Calculated properties

## α-cristobalite SiO2(101) slab bearing 4.9 single silanols (≡Si-OH) per square nanometer of surface, band of the umbrella of CH3 bonded to Mo (one mode per cell) at the reacting site after the step O-MoCl4* + AlMe3 → O-MoMeCl3* + AlMe2Cl (earlier: MoCl5 binds at O-H and loses Cl as HCl), cell covering 1.6 square nanometres
GGA-PBEsol results
remark: such values missed their lab check in r2SCAN+rVV10; the product may have lower forms
harmonic wavenumber: 1130 cm-1